DFT results

[SCAN] Sn4Se5S3 in Cm, sheet, 1-layer slab (remark: doubtful): ionization energy = 6.45 eV
[RPBE] copper indium ditelluride (11-20) in P3m1, film 8.8 angstroms in thickness: ionization energy = 4.45 eV